Computed values

## NaTi5O8 [C2/m]
DFT-r2SCAN results
maximum on-site magnetic moment: 0.42 μ_B
Js: 0.10 T
spin polarization ratio at the Fermi energy (absolute value): 46 %
energy of the lowest non-ferromagnetic order relative to the ferromagnetic state: -6 meV per magnetic atom

## Li2CoO3 [C2/m]
r²SCAN+U results
maximum on-site magnetic moment: 0.93 μ_B
Js: 0.00 T
energy of the lowest non-ferromagnetic order relative to the ferromagnetic state: -5 meV per magnetic atom

## BaCe4O6 [Cmcm]
DFT-PBEsol results
remark: the magnetic order is undecided
maximum on-site magnetic moment: 0.26 μ_B
Js: 0.00 T
spin polarization ratio at the Fermi energy (absolute value): 0.00 %
energy of the lowest non-ferromagnetic order relative to the ferromagnetic state: -1 meV per magnetic atom

## K24Ir8O33 [Cmm2]
DFT-r2SCAN results
remark: the magnetic order is undecided
maximum on-site magnetic moment: 0.66 μ_B
Js: 0.00 T
energy of the lowest non-ferromagnetic order relative to the ferromagnetic state: -2 meV per magnetic atom

## NiGeTeO6 [P42nm]
DFT-HSE06 results
maximum on-site magnetic moment: 1.71 μ_B
Js: 0.00 T
energy of the lowest non-ferromagnetic order relative to the ferromagnetic state: -6 meV per magnetic atom

## Ti4Fe5Sb4 [P-43m]
DFT-r2SCAN results
remark: the magnetic order is undecided
maximum on-site magnetic moment: 2.65 μ_B
Js: 0.28 T
spin polarization ratio at the Fermi energy (absolute value): 49 %
energy of the lowest non-ferromagnetic order relative to the ferromagnetic state: -1 meV per magnetic atom

## Sr9Ru16O48(O2)2 [P-1]
DFT-r2SCAN results
maximum on-site magnetic moment: 1.41 μ_B
Js: 0.00 T
energy of the lowest non-ferromagnetic order relative to the ferromagnetic state: -203 meV per magnetic atom

## molybdenum iron boride [P4/mbm]
DFT-r2SCAN results
maximum on-site magnetic moment: 2.55 μ_B
Js: 0.00 T
spin polarization ratio at the Fermi energy (absolute value): 0.00 %
energy of the lowest non-ferromagnetic order relative to the ferromagnetic state: -88 meV per magnetic atom

## Mn5Ga2Si [I4/mmm]
DFT-r2SCAN results
remark: the magnetic order is undecided
maximum on-site magnetic moment: 3.53 μ_B
Js: 0.76 T
spin polarization ratio at the Fermi energy (absolute value): 20 %
energy of the lowest non-ferromagnetic order relative to the ferromagnetic state: -59 meV per magnetic atom

## CoMn4N4 [I4/m]
DFT-r2SCAN results
maximum on-site magnetic moment: 3.19 μ_B
Js: 0.00 T
spin polarization ratio at the Fermi energy (absolute value): 0.00 %
energy of the lowest non-ferromagnetic order relative to the ferromagnetic state: -154.6 meV per magnetic atom

## LiBa23Sr6O30 [P1]
PBE0 results
remark: the magnetic order is undecided
maximum on-site magnetic moment: 0.71 μ_B
Js: 0.01 T

## YNi7O12 [Im-3]
DFT-r2SCAN results
maximum on-site magnetic moment: 0.92 μ_B
Js: 0.45 T
spin polarization ratio at the Fermi energy (absolute value): 78 %
energy of the lowest non-ferromagnetic order relative to the ferromagnetic state: 7 meV per magnetic atom

## SrCe2O4 [Cmcm]
DFT-r2SCAN results
remark: the magnetic order is undecided
maximum on-site magnetic moment: 0.88 μ_B
Js: 0.20 T
energy of the lowest non-ferromagnetic order relative to the ferromagnetic state: 1 meV per magnetic atom

## Cr4O5F2 [P-1]
r²SCAN+U+rVV10 results
maximum on-site magnetic moment: 2.38 μ_B
Js: 0.00 T
energy of the lowest non-ferromagnetic order relative to the ferromagnetic state: -31 meV per magnetic atom

## MnAg3In2 [Pm]
DFT-r2SCAN results
maximum on-site magnetic moment: 4.25 μ_B
Js: 0.00 T
spin polarization ratio at the Fermi energy (absolute value): 0.00 %
energy of the lowest non-ferromagnetic order relative to the ferromagnetic state: -9 meV per magnetic atom

## BaNiO2 [I-42d]
r²SCAN+U results
maximum on-site magnetic moment: 1.61 μ_B
Js: 0.00 T
energy of the lowest non-ferromagnetic order relative to the ferromagnetic state: -13.4 meV per magnetic atom